## Hf₀.₅Zr₀.₅O₂ (polar orthorhombic Pca2₁) doped with Mg on 3.12% of the cation sublattice and charge-balanced by vacancies on 1.56% of O sites, (111) film, in-plane biaxial strain -3%, a single quasi-random Zr₁₆Hf₁₅MgO₆₃ configuration
r2SCAN+rVV10 results
average volume per cation: 32.43 Å^3
mean polar displacement of the anions from their fluorite sites: 0.284 angstrom
(σ_xx + σ_yy)/2 with z along the plane normal, tensile positive: -12.5 GPa

## wurtzite GaN with Zn on 6.25% of the cation sites and compensating vacancies on 2.08% of the N sites, stress-free, one quasi-random Ga45Zn3N47 cell, lowest unconstrained path found for polarization reversal in 48 formula units
r2SCAN+rVV10 results
average volume per cation in the transition-state structure: 23.42 Å^3
axial ratio c/a at the transition state: 1.647
calculated energy gap (at the transition state): 1.13 eV

## o-Hf₀.₅Zr₀.₅O₂ (Pca2₁, polar) with 1.56% of O sites vacant and uncompensated, (111) film, in-plane biaxial strain 0%, a single quasi-random Hf₁₆Zr₁₆O₆₃ configuration
r2SCAN+rVV10 results
average volume per cation: 33.45 Å^3
mean polar displacement of the anions from their fluorite sites: 0.295 angstrom
(σ_xx + σ_yy)/2 with z along the plane normal, tensile positive: 0.2 GPa

## wurtzite GaN co-doped with Li (8.33% of cation sites) and Hf (16.7% of cation sites), stress-free, Ga₃₆Hf₈Li₄N₄₈ SQS supercell, one configuration
r2SCAN+rVV10 results
average volume per cation: 23.79 Å^3
axial ratio c/a: 1.590
average internal cell parameter u, in units of c: 0.3821